[PET-OMat, by classical dynamics] Ni3In in P63/mmc, temperature: 800: average linear CTE (300–800 K, MD with a universal MLIP) = 16.6 10⁻⁶/K